First-principles data

Crystal & Case & Method & Nearest-neighbor Br-O distance (charge state +7) [Å] & Br dopant offset from the lattice site at q = +7 [Å] & Nearest-neighbor Br-O distance (charge state +5) [Å] & Br dopant offset from the lattice site at q = +5 [Å] & Nearest-neighbor Br-O distance (charge state +3) [Å] & Br dopant offset from the lattice site at q = +3 [Å] \\
\hline
anatase titanium(IV) oxide & Br$_{\mathrm{O}}$ & HSE06 & 1.71 & 2.27 & 1.75 & 1.84 & 1.98 & 1.60 \\